DFT (r2SCAN) gives Au2Pd3La (No. 191) an atomic volume of 19 Å³/atom.
DFT-PBEsol gives LaSeO3Cl (No. 11) an atomic volume of 23 Å³/atom.